1. tetragonal FeIr7 [I4/mmm], point defect Ru_Fe, 1 in every 4 substituted: HSE06 density of states N(E) averaged over approximately E_F ± 0.4 eV 0.570 states/eV per atom, spin polarization near E_F 0.97 %, maximum local spin moment 3.733 μB
2. B2 NiAl [Pm-3m], In substituting for Ni, 1 in 16: PBEsol density of states N(E) averaged over approximately E_F ± 0.4 eV 0.386 states/eV per atom
3. rhombohedral Sc5Ti3N8 [R-3m], point defect In_Sc (site 1 of 3), x_In = 10%: HISS density of states N(E) averaged over approximately E_F ± 0.4 eV 0.190 states/eV per atom
4. Ti5Se4 [I4/m], I substituting for Se, 1 in 12: SG4 density of states N(E) averaged over approximately E_F ± 0.4 eV 0.708 states/eV per atom
5. hexagonal CaPt2In [P6_3/mmc]: HSE06 density of states N(E) averaged over approximately E_F ± 0.4 eV 0.352 states/eV per atom
6. rhombohedral RuNi3Si4 [R3], point defect Bi_Si (next to 6 Ni, 1 Ru and 6 Si), 1 in every 16 substituted: HSE06 density of states N(E) averaged over approximately E_F ± 0.4 eV 0.231 states/eV per atom
7. tetragonal Cu2InO4 [I4_1/a]: LDA density of states N(E) averaged over approximately E_F ± 0.4 eV 0.488 states/eV per atom, maximum local spin moment 0.001 μB
8. trigonal Ta3MoSi2C6 [P3m1]: TASK density of states N(E) averaged over approximately E_F ± 0.4 eV 0.336 states/eV per atom
9. 2H-TaS2, point defect Sn_S, x_Sn = 25%: HSE06+D3(BJ) density of states N(E) averaged over approximately E_F ± 0.4 eV 0.400 states/eV per atom
10. orthorhombic Sr2Ir3AgGe4 [C222], point defect Vac_Ir^0 (4-fold site), 30 atoms/cell: r2SCAN+SOC density of states N(E) averaged over approximately E_F ± 0.4 eV 0.540 states/eV per atom
11. trigonal HfV3Al2C2 [P3m1]: PBEsol density of states N(E) averaged over approximately E_F ± 0.4 eV 0.520 states/eV per atom
12. cubic Ca3Ni4Sn4 [I-43m], point defect Ca_Sn^0, 33 atoms/cell: r²SCAN density of states N(E) averaged over approximately E_F ± 0.4 eV 0.584 states/eV per atom